We ran r2SCAN with half a core hole on an O atom (neighbours Ga at 1.91 Å (which has 5 O), Zn at 2.01 Å (4 O), Zn at 2.03 Å (4 O), Zn at 2.19 Å (5 O)) in low-density non-crystalline InGaZnO₄ (mass density 5.53 g/cm³) (sample 5, generated by quenching, no defect introduced, smeared by 1 eV, energy axis anchored to the peak position measured for ZnO) (remark: not checked against measurements; a learned potential made the glass) and found that its X-ray absorption cross-section σ at O K-edge peak 1 of 5 is 1.30 Mb, its cross section at the 2nd of 5 maxima in the O K-edge NEXAFS is 1.21 Mb, its O K-edge XAS peak height (absolute cross section, 3rd of 5 peaks) is 0.74 Mb, its cross section at the 4th of 5 maxima in the O K-edge XANES is 0.48 Mb and its cross section at the 5th of 5 maxima in the O K-edge XANES is 0.46 Mb.